{"formula": "tetragonal Bi₃La₂O₂Sr₄", "sg": "I4/mmm, #139", "xc": "r²SCAN+rVV10", "n(Bi 6p) per atom summed over filled states": 4.5, "band center ε_6p − E_F of occupied Bi states [eV]": -2.71, "n(O 2p) per atom summed over filled states": 5.1, "band center ε_2p − E_F of occupied O states [eV]": -5.17}
{"formula": "monoclinic Cs₂NpS₆Sr₂", "sg": "C2/m, #12", "xc": "r²SCAN+rVV10", "n(Cs 5p) per atom summed over filled states": 6.0, "mean energy of the filled cesium 5p states measured from the valence band edge [eV]": -7.72, "n(Np 6d) per atom summed over filled states": 2.8, "n(Np 5f) per atom summed over filled states": 3.9, "mean energy of the filled neptunium 5f states measured from the valence band edge [eV]": -0.90, "n(S 3p) per atom summed over filled states": 4.9}
{"formula": "K2PtCl6-type Cl₆Rb₂Ti", "xc": "r²SCAN+rVV10", "n(Rb 4p) per atom summed over filled states": 6.0, "mean energy of the filled rubidium 4p states measured from the valence band edge [eV]": -8.52, "n(Ti 3d) per atom summed over filled states": 2.4, "n(Cl 3p) per atom summed over filled states": 5.5, "mean energy of the filled chlorine 3p states measured from the valence band edge [eV]": -1.50}
{"formula": "monoclinic GeHf₂Ir", "sg": "P2₁/m, #11", "xc": "DFT-r2SCAN", "n(Hf 5d) per atom summed over filled states": 2.9, "band center ε_5d − E_F of occupied Hf states [eV]": -2.73, "n(Ir 5d) per atom summed over filled states": 7.9, "band center ε_5d − E_F of occupied Ir states [eV]": -3.49, "n(Ge 4s) per atom summed over filled states": 1.4, "band center ε_4s − E_F of occupied Ge states [eV]": -9.32}
{"formula": "tetragonal ordered LaGa₀.₈Al₀.₂", "sg": "P4/mmm, #123", "xc": "DFT-r2SCAN", "n(Ga 4p) per atom summed over filled states": 1.9, "band center ε_4p − E_F of occupied Ga states [eV]": -1.41, "n(Al 3p) per atom summed over filled states": 1.9, "band center ε_3p − E_F of occupied Al states [eV]": -1.43}
{"formula": "tetragonal CoPd₁₂Pt₃", "sg": "P4/mmm, #123", "xc": "DFT-r2SCAN", "n(Co 3d) per atom summed over filled states": 7.5, "band center ε_3d − E_F of occupied Co states [eV]": -2.69, "n(Pd 4d) per atom summed over filled states": 9.3, "band center ε_4d − E_F of occupied Pd states [eV]": -2.73, "n(Pt 5d) per atom summed over filled states": 9.0, "band center ε_5d − E_F of occupied Pt states [eV]": -2.92}
{"formula": "Ni2Pt8Ge", "sg": "C2/m", "xc": "DFT-r2SCAN", "n(Ge 4p) per atom summed over filled states": 2.7, "band center ε_4p − E_F of occupied Ge states [eV]": -5.25}
{"formula": "rhombohedral Br₈Hg₃Mn", "sg": "R-3m, #166", "xc": "r²SCAN+U+rVV10", "n(Hg 5d) per atom summed over filled states": 10, "mean energy of the filled mercury 5d states measured from the valence band edge [eV]": -5.73, "n(Mn 3d) per atom summed over filled states": 5.2, "mean energy of the filled manganese 3d states measured from the valence band edge [eV]": -3.15, "n(Br 4p) per atom summed over filled states": 5.5, "mean energy of the filled bromine 4p states measured from the valence band edge [eV]": -1.84}
{"formula": "orthorhombic HfS₅Tb₂", "sg": "Pnma, #62", "xc": "DFT-r2SCAN", "n(Tb 5d) per atom summed over filled states": 1.8, "n(Hf 5d) per atom summed over filled states": 2.6, "n(S 3p) per atom summed over filled states": 4.7, "mean energy of the filled sulfur 3p states measured from the valence band edge [eV]": -2.59}
{"formula": "monoclinic HfSc₂Zn₈", "sg": "C2/m, #12", "xc": "DFT-r2SCAN", "n(Sc 3d) per atom summed over filled states": 2.4, "band center ε_3d − E_F of occupied Sc states [eV]": -1.82, "n(Hf 5d) per atom summed over filled states": 3.8, "band center ε_5d − E_F of occupied Hf states [eV]": -1.87, "n(Zn 3d) per atom summed over filled states": 9.9, "band center ε_3d − E_F of occupied Zn states [eV]": -7.58}
{"formula": "tetragonal CuNiTi₆", "sg": "I4/mmm, #139", "xc": "DFT-r2SCAN", "n(Ti 3d) per atom summed over filled states": 3.0, "band center ε_3d − E_F of occupied Ti states [eV]": -1.32, "n(Ni 3d) per atom summed over filled states": 8.8, "band center ε_3d − E_F of occupied Ni states [eV]": -2.43, "n(Cu 3d) per atom summed over filled states": 9.6, "band center ε_3d − E_F of occupied Cu states [eV]": -3.72}
{"formula": "triclinic F₆HHgRb", "sg": "P-1, #2", "xc": "DFT-r2SCAN", "n(Rb 4p) per atom summed over filled states": 6.0, "mean energy of the filled rubidium 4p states measured from the valence band edge [eV]": -6.55, "n(Hg 5d) per atom summed over filled states": 9.1, "mean energy of the filled mercury 5d states measured from the valence band edge [eV]": -6.14, "n(H 1s) per atom summed over filled states": 0.3, "mean energy of the filled hydrogen 1s states measured from the valence band edge [eV]": -4.86}
{"formula": "Cs2ZnZrS4", "sg": "Fddd", "xc": "r²SCAN+rVV10", "n(Cs 5p) per atom summed over filled states": 6.0, "mean energy of the filled cesium 5p states measured from the valence band edge [eV]": -7.39, "n(Zn 3d) per atom summed over filled states": 10, "mean energy of the filled zinc 3d states measured from the valence band edge [eV]": -5.78, "n(Zr 4d) per atom summed over filled states": 2.9, "n(S 3p) per atom summed over filled states": 4.9}
{"formula": "triclinic CuDyO₈W₂", "sg": "P-1, #2", "xc": "DFT-r2SCAN", "n(O 2p) per atom summed over filled states": 4.8, "mean energy of the filled oxygen 2p states measured from the valence band edge [eV]": -4.89}
{"formula": "cubic PdRhSnZr", "sg": "F-43m, #216", "xc": "DFT-r2SCAN", "n(Zr 4d) per atom summed over filled states": 2.9, "band center ε_4d − E_F of occupied Zr states [eV]": -3.03, "n(Rh 4d) per atom summed over filled states": 8.4, "band center ε_4d − E_F of occupied Rh states [eV]": -2.68, "n(Pd 4d) per atom summed over filled states": 9.3, "band center ε_4d − E_F of occupied Pd states [eV]": -3.76}
{"formula": "tetragonal AgBa₂Pd", "sg": "P4/mmm, #123", "xc": "DFT-r2SCAN", "n(Ba 5p) per atom summed over filled states": 6.0, "band center ε_5p − E_F of occupied Ba states [eV]": -14.21, "n(Pd 4d) per atom summed over filled states": 9.7, "band center ε_4d − E_F of occupied Pd states [eV]": -2.62, "n(Ag 4d) per atom summed over filled states": 9.9, "band center ε_4d − E_F of occupied Ag states [eV]": -4.95}
{"formula": "monoclinic O₂Se₂SnSr₂", "sg": "C2/m, #12", "xc": "DFT-r2SCAN", "n(Se 4p) per atom summed over filled states": 5.0, "mean energy of the filled selenium 4p states measured from the valence band edge [eV]": -1.36}
{"formula": "Ta2Pd9Ga", "sg": "P4/mmm", "xc": "DFT-r2SCAN", "n(Ga 4p) per atom summed over filled states": 2.1, "band center ε_4p − E_F of occupied Ga states [eV]": -4.13}
{"formula": "orthorhombic Ag₅Au₂Sn", "sg": "Pbam, #55", "xc": "DFT-r2SCAN", "n(Sn 5p) per atom summed over filled states": 3.1, "band center ε_5p − E_F of occupied Sn states [eV]": -3.75}
{"formula": "monoclinic C₂₀H₁₄F₂N₂", "sg": "P2₁/c, #14", "xc": "r²SCAN+rVV10", "n(F 2p) per atom summed over filled states": 5.2, "mean energy of the filled fluorine 2p states measured from the valence band edge [eV]": -6.66}
{"formula": "C12H12Cl2N2Zn", "sg": "P21/m", "xc": "r²SCAN+rVV10", "n(C 2p) per atom summed over filled states": 2.8, "mean energy of the filled carbon 2p states measured from the valence band edge [eV]": -4.59, "n(Cl 3p) per atom summed over filled states": 5.7, "mean energy of the filled chlorine 3p states measured from the valence band edge [eV]": -1.01}
{"formula": "rhombohedral ordered Hg₀.₅Cd₀.₅Se", "sg": "R3m, #160", "xc": "r²SCAN+rVV10", "n(Hg 5d) per atom summed over filled states": 10, "band center ε_5d − E_F of occupied Hg states [eV]": -6.51, "n(Cd 4d) per atom summed over filled states": 10, "band center ε_4d − E_F of occupied Cd states [eV]": -8.19, "n(Se 4p) per atom summed over filled states": 5.1, "band center ε_4p − E_F of occupied Se states [eV]": -2.36}
{"formula": "orthorhombic MgPdSr", "sg": "Pnma, #62", "xc": "DFT-r2SCAN", "n(Pd 4d) per atom summed over filled states": 9.7, "band center ε_4d − E_F of occupied Pd states [eV]": -2.93}
{"formula": "orthorhombic Pb₂S₅Sb₂", "sg": "Pnma, #62", "xc": "r²SCAN+rVV10", "n(Pb 6s) per atom summed over filled states": 1.9, "mean energy of the filled lead 6s states measured from the valence band edge [eV]": -6.78, "n(Pb 6p) per atom summed over filled states": 1.5, "n(Sb 5s) per atom summed over filled states": 1.8, "mean energy of the filled antimony 5s states measured from the valence band edge [eV]": -8.27, "n(Sb 5p) per atom summed over filled states": 2.4}